Computed values

Within DFT (PBEsol), the (001) surface of CsTiTe2 (cesium titanium telluride) (space group C2/c) (8.8 Å thick film) is found to have a surface energy γ of 0.53 J/m^2.

The (110) surface of Zn-Al compound Zn3Al (space group P4/mmm) (11.8 Å thick film) was studied in r²SCAN+D3(BJ), where its surface energy γ equals 1.35 J/m^2.

Within PBEsol+SOC, the (100) surface of Pd-Ni compound PdNi4 (space group C2/m) (7.2 Å thick film) is found to have a surface energy γ of 2.27 J/m^2.

Within hybrid DFT (HSE06), the (110) surface of Fe-Pt-Ni compound Fe2Pt5Ni3 (space group P4/mmm) (7.6 Å thick film) (remark: doubtful: it includes the strain energy of another functional's geometry) is found to have a surface energy γ of 1.91 J/m^2.

Within DFT (r2SCAN), the half-Heusler VRuSb(110) surface (space group F-43m) (10.6 Å thick film) is found to have a surface energy γ of 1.83 J/m^2.

the As1 Hg1 Sb1(11-20) surface (space group P3m1) (21.8 Å thick film) was studied in BEEF-vdW (remark: doubtful: it includes the strain energy of another functional's geometry), where its surface energy γ equals 0.23 J/m^2.

The (110) surface of Ti-W-Co compound Ti4WCo3 (space group P4/mmm) (8.5 Å thick film) was studied in MACE-MPA-0 (machine-learned potential), where its surface energy γ equals 2.06 J/m^2.

The (11-20) surface of Rb3Na2AuSb2 (rubidium sodium gold antimonide) (space group R-3m) (11.5 Å thick film) was studied in MS-PBEl (remark: doubtful: it includes the strain energy of another functional's geometry), where its surface energy γ equals 0.27 J/m^2.

the In1 Po1 Rb1(001) surface (space group Cmcm) (8.3 Å thick film) was studied in DFT (r2SCAN), where its surface energy γ equals 0.29 J/m^2.

Within EAM (force field), the (010) surface of Ag-Cu-Al compound AgCuAl (space group P21/m) (6.6 Å thick film) is found to have a surface energy γ of 1.12 J/m^2.

The (11-20) surface of HfPd4Al3 (space group R-3m) (4.4 Å film) was studied in hybrid DFT (HSE06) (remark: doubtful: it includes the strain energy of another functional's geometry), where its surface energy γ equals 1.37 J/m^2.

The (010) surface of Au-Cu-Zn compound Au4Cu2Zn3 (space group C2/m) (3.8 Å thick film) was studied in hybrid DFT (HSE06) (remark: doubtful: it includes the strain energy of another functional's geometry), where its surface energy γ equals 1.11 J/m^2.

Within r²SCAN+SOC, the (110) surface of Sc-V-Ru compound Sc3VRu4 (space group P4/mmm) (8.8 Å thick film) (remark: doubtful: it includes the strain energy of another functional's geometry) is found to have a surface energy γ of 2.18 J/m^2.

The (001) surface of V-Al compound V5Al2 (space group C2/m) (6.6 Å thick film) was studied in DFT (PBEsol), where its surface energy γ equals 2.66 J/m^2.

The (001) surface of Zr-Pd-In compound ZrPdIn2 (space group Cmcm) (13.9 Å thick film) was studied in DFT-LDA (remark: doubtful: it includes the strain energy of another functional's geometry), where its surface energy γ equals 1.71 J/m^2.

The (100) surface of Ta-Co-Al compound TaCo4Al3 (space group I4/mmm) (4.1 Å thick film) was studied in HSE12 (remark: doubtful: it includes the strain energy of another functional's geometry), where its surface energy γ equals 1.93 J/m^2.

The (101) surface of Sr-Au-Ga compound Sr4AuGa (space group P4/mmm) (11.1 Å thick film) was studied in PET-MAD-S 1.6 (machine-learned potential), where its surface energy γ equals 0.66 J/m^2.

The (100) surface of Mg-Zr compound MgZr3 (space group Pmmn) (10.3 Å thick film) was studied in HSE12s (remark: doubtful: it includes the strain energy of another functional's geometry), where its surface energy γ equals 1.57 J/m^2.

The (111) surface of Sc-Ga compound Sc3Ga (space group Pm-3m) (10.0 Å thick film) was studied in hybrid DFT (HSE06) (remark: doubtful: it includes the strain energy of another functional's geometry), where its surface energy γ equals 1.16 J/m^2.

The (010) surface of Fe-Co-Ni compound FeCo5Ni12 (space group Cmmm) (10.5 Å thick film) was studied in r²SCAN+rVV10 (remark: doubtful: it includes the strain energy of another functional's geometry), where its surface energy γ equals 2.82 J/m^2.

Within r²SCAN+SOC, the (101) surface of TiNb2Si2 (space group P4/mbm) (9.2 Å film) (remark: doubtful: it includes the strain energy of another functional's geometry) is found to have a surface energy γ of 2.76 J/m^2.

Within PET-OMAD-S (machine-learned potential), the (010) surface of Hf2TiMoN2 (hafnium titanium molybdenum nitride) (space group Amm2) (3.7 Å thick film) is found to have a surface energy γ of 2.45 J/m^2.

Within HSE12, the (110) surface of Fe-Pt-Pd-Ni compound Fe5Pt2Pd2Ni (space group P4mm) (5.6 Å thick film) (remark: doubtful: it includes the strain energy of another functional's geometry) is found to have a surface energy γ of 1.68 J/m^2.

The (101) surface of Ni-Cu-In compound NiCuIn4 (space group P4/mmm) (10.7 Å thick film) was studied in DFT-LDA (remark: doubtful: it includes the strain energy of another functional's geometry), where its surface energy γ equals 1.01 J/m^2.